- unsaturated bond on a Si atom bonded to three O atoms, close to the interface of SiO2 on Si0.5Ge0.5(001) strained to match Si, 3.6 Å into the amorphous SiO2 from interface 2, total charge +1, reaction: Si-H + H on an anion → bare Si + H2: HISS (remark: one path at one site in one model; the same calculation in HSE06 missed its lab check) energy of the initial configuration referenced to the lone neutral dangling bond, a free H2 molecule and a hole at the Si0.5Ge0.5 VBM -0.42 eV, transition state energy (ETS) with respect to the isolated neutral DB, gaseous H2 and a hole at the Si0.5Ge0.5 valence band edge 0.45 eV, energy of the final state with respect to the bare neutral dangling bond, a free H2 molecule and a hole at the Si0.5Ge0.5 valence band maximum 0.02 eV
- F–H bond scission in adsorbed HF on Rh(111) with a F precoverage of 13.9 × 10^14 cm⁻², 1.01 nm² cell: harmonic transition-state theory on optB88-vdW//rev-vdW-DF2 (remark: the same calculation in rev-vdW-DF2 missed its lab check on clean surfaces' barriers; an adsorbed state may be short-lived; the reactant is unbound in this method, so this means little) log₁₀ of the forward rate constant kf (s⁻¹) at 200 °C -10.0, log₁₀ of the forward rate constant kf (s⁻¹) at 300 °C -6.0, log₁₀ of the forward rate constant kf (s⁻¹) at 400 °C -3.2
- CHCC adsorbate on a Sc/Si-terminated ScSi(010) slab (bulk axes c < a < b): optB88-vdW//rev-vdW-DF2 (remark: the same calculation in rev-vdW-DF2 missed its lab check; the program warned about an electronic state) energy of formation from CH4(g) and H2(g) 4.11 eV
- BN [F-43m], O on N's site next to a vacancy of B, in its lowest form at each charge: hybrid DFT (HSE06) (remark: not checked against measurements) lowest principal value of the force dipole tensor at defect charge q = -2, Fermi level at the top of the valence band (positive when it dilates the crystal) 4.2 eV, median eigenvalue of Pij for q = -2 and EF = Ev (positive = lattice expansion) 5.7 eV, largest elastic dipole eigenvalue at charge -2, Fermi energy at the valence-band maximum (positive if the lattice expands) 5.7 eV
- Si(100)-(2×1) slab fully H-capped at the dimers, one H per dimer atom, etch step (*Si)2(*SiH)SiCl + HCl(g) → (*Si)2SiCl2 + *SiH2 (HCl breaking the Si-Si dimer bond), 1.18 nm² cell: r2SCAN+rVV10 (remark: not checked against measurements) energy change from the separated reactants to the product -0.76 eV
- Zr-doped o-HfO2 (Pca2₁) at 50% of the cation sites, with the dopants layered in successive adjacent cation planes perpendicular to a, stress-free, Hf16Zr16O64 cell, uniform polarization reversal with the polar and spacer layers swapping roles: r2SCAN+rVV10 (remark: not checked against measurements; another path to the same state is lower) transition-state energy for polarization switching, relative to the initial polar state 99.3 meV per formula unit
- polar orthorhombic (Pca21) HfO2 with Sc on 6.25% of the cation sites and compensating vacancies on 1.56% of the O sites, (111) film at +2% biaxial strain, one quasi-random Hf30Sc2O63 cell: r2SCAN+rVV10 effective number of nearest neighbors of Sc 6.0, d_mean(Sc), bond length 2.142 Å, effective number of nearest neighbors of Hf 6.6, d_mean(Hf), bond length 2.137 Å, effective number of nearest neighbors of O 3.4, d_mean(O), bond length 2.138 Å
- gaseous AlF2(thf), name: difluoro(tetrahydrofuran)aluminium: ωB97M-V//ωB97X-D3(BJ) (remark: not checked against measurements) adiabatic ionisation energy 5.60 eV
- cleavage of the SiCl2Br–I bond in gas-phase SiCl2BrI: CCSD(T)//ωB97X-D3(BJ) (remark: not checked against measurements) bond dissociation energy (BDE) at 0 K 3.01 eV
- aqueous-phase Si–N bond cleavage by H2O in the silicon nitride model cluster Si(OH)3-NH2, 4 further explicit waters, in pure water, associative path: DLPNO-CCSD(T)/CBS//B3LYP-D4 plus ωB97M-V/SMD solvation (remark: this method missed its lab check; the change with temperature is unreliable; ωB97M-V's Si-N barriers are far below those from measured etch rates) log10 of the per-bond transition state theory rate in s⁻¹ at 80 °C in pure H2O 1.6, log10 of the per-bond transition state theory rate in s⁻¹ at 160 °C in pure H2O 1.7
- La-doped wurtzite GaN with La on 4.17% of cation sites, stress-free, one quasi-random Ga46La2N48 cell: r2SCAN+rVV10 (remark: not checked against measurements) c-axis longitudinal speed of sound under open-circuit conditions 7.79 km s⁻¹
- monoclinic HfO2 [P21/c], In on Hf's site next to a vacancy of O, charge +2, spin 1/2, on the O site with 3 Hf at a mean 2.08 Å, about C1 symmetry, nucleus: O with 3 Hf at 2.04 to 2.20 Å, 2.5 Å from the atom with the most spin: hybrid DFT (HSE06) oxygen-17 hyperfine interaction tensor eigenvalue closest to zero -1.98 MHz, ¹⁷O A-tensor eigenvalue of intermediate magnitude -2.68 MHz, ¹⁷O principal hyperfine coupling constant (largest in magnitude) -69.5 MHz, core-polarization contribution to the ¹⁷O isotropic hyperfine coupling constant 19.0 MHz
- the reaction N2H4* → 2 NH2* on Ru(0001) precovered with 1.3 (EtCp) per nm², 1.59 nm² cell: r2SCAN+rVV10//rev-vdW-DF2 (remark: the same calculation in rev-vdW-DF2 missed its lab check on clean surfaces' barriers; any barrier to entering the layer is left out) saddle-point energy with respect to the gaseous reactant -1.20 eV
- second intermediate in the aqueous cleavage of the Sn-O bond of Sn(OH)3-OGa(OH)2(H2O) (a cluster model of an oxide of In, Ga, Zn or Sn, such as IGZO or ITO) by HF with H3O⁺, 3 further explicit waters, etchant at 1 mol/L, its parts already together, a path on which the metal first binds the new group; at this point: with the bond whole and a new group other than water on the metal: B3LYP-D4/C-PCM length of the Sn–O bond to the leaving group 2.575 Å, new Sn–F bond length 1.988 Å, angle θ between the newly formed bond and the bond to the leaving group (LG) 172 °
- SiO2(101) surface (α-cristobalite) bearing 4.9 OH/nm² as single silanols, reaction O-SiMe3* + H2O2 → O-SiMe2(OMe)* + H2O (oxidant's insertion; following O-H* + SiMe3(NMe2) → O-SiMe3* + HNMe2; the grafted Si is bonded to one O of the surface), 1.63 nm² cell: ωB97M-V//r2SCAN+rVV10 (remark: not checked against measurements) activation barrier from the adsorbed state 2.06 eV, ETS relative to separated reactants 1.39 eV, backward barrier from the adsorbed products 5.71 eV
- clean W(110), reaction HfCp(NMe2)3 → C11H22HfN3* + H* (by C-H scission; HfCp(NMe2)3 = (cyclopentadienyl)tris(dimethylamido)hafnium) at a full inhibitor layer of benzenethiol (bound by PhSH → C6H5* + S* + ½ H2; 2.0 per nm²), 1.48 nm² cell, gas at 10 Pa: transition-state theory on optB88-vdW//r2SCAN+rVV10 (remark: not checked against measurements; a product has no bond to the surface, and might desorb; assumes that the H is carried off; with estimated vibrations) log10 of the net turnover frequency in s⁻¹ at 150 °C, neglecting competing reactions -1.9, log10 of the net turnover frequency in s⁻¹ at 250 °C, neglecting competing reactions -2.9, log10 of the net turnover frequency in s⁻¹ at 350 °C, neglecting competing reactions -3.6
- WSi2 [I4/mmm, #139], vacancy-mediated Ti diffusion, on W's site, paired with a vacancy of W: RPBE on r2SCAN geometries (remark: not checked against measurements; an upper bound; activation energies built on it missed their lab check) in-plane migration barrier, (001) plane 6.38 eV, E_saddle,max (solute hops) − E_min (solute–vacancy pair) 4.90 eV
- alpha-Al2O3 [R-3c, #167], H at an interstitial site paired with a C-on-O substitution, charge +1, C1 symmetry, local vibrational mode: the highest of 3, mainly a stretch of C-H: DFT (r2SCAN) harmonic frequency 3204 cm^-1, harmonic LVM frequency ω after D-for-H substitution at the defect 2349 cm^-1, ω_harm (¹²C → ¹³C at the defect's C) 3196 cm^-1
- bare C54-TiSi2(001), surface Si atom (bonded to 2 Si and 4 Ti, and to B of the adsorbate; 0.1 Å below the adsorbate-free surface's top heavy atom) beside intact adsorbed BCl3, coverage 0.64 per nm²: r2SCAN on r2SCAN+rVV10 geometries (remark: the thin slab distorts; the surface is metastable, as it has a lower form) atoms-in-molecules (AIM) charge on Si in the ground state 0.05 e, Bader charge of Si with the core hole (hole charge included) -0.93 e
- gaseous Ti(NMe2)(OH)2, name: (dimethylamido)dihydroxotitanium: PBE0-D3(BJ)//ωB97X-D3(BJ) (remark: not checked against measurements) vertical ionization energy 6.72 eV, adiabatic ionisation energy 6.53 eV
- amorphous Ga-Zn-O with Ga:Zn = 1:2, Zn atom (bonded to 4 O at 1.92 to 2.08 Å), defect-free, quenched sample 1: HSE06 on r2SCAN geometries (remark: such values missed their lab check; a learned potential made the glass) C_Q(⁶⁷Zn) 23.0 MHz
- CHCC adsorbed on Si-terminated NiSi2(111): rev-vdW-DF2 Bader charge on the adsorbate (net) -1.85 e, work function shift on adsorption at 1 adsorbate per 1.15 nm² -0.21 eV, highest-frequency harmonic mode of the adsorbate 3121 cm^-1
- amorphous ZrO2 film on amorphous Al2O3, O vacancy (charge 0; 3.1 Å into the amorphous Al2O3 from the interface; nearest its centre are Al at 1.4 Å, Al at 1.6 Å and O at 2.4 Å) in a stack: PBEsol on HSE06 geometries (remark: atoms' shifts narrowly missed their lab check; one small model of the interface; includes a wider rearrangement of the stack) defect-induced initial-state Al 2p core-level shift for one atom 3.1 Å from the defect center 0.05 eV, defect-induced initial-state O 1s core-level shift for one atom 3.3 Å from the defect center -0.09 eV, defect-induced initial-state Al 2p core-level shift for one atom 3.4 Å from the defect center 0.04 eV, defect-induced initial-state O 1s core-level shift for one atom 3.4 Å from the defect center 0.07 eV
- isolated neutral I–Au diatomic system, lowest electronic state found, relative to the separate atoms: scalar-relativistic CCSD(T) (remark: not checked against measurements) interatomic potential at 0.45 Å 6234.9 eV, interatomic potential at 0.5 Å 4519.9 eV, interatomic potential at 0.6 Å 2541.7 eV, interatomic potential at 0.7 Å 1475.3 eV, interatomic potential at 0.8 Å 888.0 eV, interatomic potential at 0.9 Å 556.3 eV